Compound & Space group & System & Theory & Remark & Result \\
\hline
4H-SiC & P63mc & Au on Si's site, 4H polytype, charge -2, spin 1/2, on the hexagonal site of Si, about Cs symmetry, nucleus: C with 3 Si at 1.81 to 1.84 Å and 1 Au at 2.14 Å, 2.14 Å from the atom with the most spin, mean of 2 alike & DD-PBE0 on HSE06 geometries & - & carbon-13 contact hyperfine coupling 24.9 MHz; b(¹³C) (where A∥ = a + 2b) 22.0 MHz; Voronoi atomic spin population ρ 0.224 electrons \\
diamond (C) & - & substitutional Ag (AgC), charge -1, spin 1, about C3v symmetry, nucleus: C with 4 C at 1.54 to 1.57 Å, 2.93 Å from the atom with the most spin, mean of 6 alike & r2SCAN on HSE06 geometries & in a test radical the isotropic part was over 25% off the all-electron value & carbon-13 contact hyperfine coupling 4.69 MHz; b(¹³C) (where A∥ = a + 2b) 0.64 MHz \\